glassy Si0.52Al0.28B0.2Ox by r2SCAN+rVV10 (remark: a learned potential made the glass; this method failed its lab check; its conductivities tend to be low) → Allen-Feldman thermal conductivity (100 K) 0.424 W/(m K), Allen-Feldman thermal conductivity (150 K) 0.593 W/(m K), Allen-Feldman thermal conductivity (200 K) 0.715 W/(m K), Allen-Feldman thermal conductivity (250 K) 0.804 W/(m K), Allen-Feldman thermal conductivity (400 K) 0.964 W/(m K), Allen-Feldman thermal conductivity (500 K) 1.02 W/(m K)
glassy silicon-carbon-nitrogen (24 at.% Si, 46 at.% C and 30 at.% N, density 2.791 g/cm³) by r2SCAN+rVV10 (remark: a learned potential made the glass; this method failed its lab check; its conductivities tend to be low) → Allen-Feldman thermal conductivity (600 K) 1.91 W/(m K)
glassy hafnium zirconium aluminum oxynitride (Hf0.46Zr0.36Al0.18O1.56N0.233) by r2SCAN+rVV10 (remark: a learned potential made the glass; this method failed its lab check; its conductivities tend to be low) → Allen-Feldman thermal conductivity (600 K) 1.03 W/(m K)
glassy hafnium lanthanum yttrium oxynitride (Hf0.7La0.23Y0.07O0.868N0.655) by r2SCAN+rVV10 (remark: a learned potential made the glass; this method failed its lab check; its conductivities tend to be low) → Allen-Feldman thermal conductivity (600 K) 0.857 W/(m K)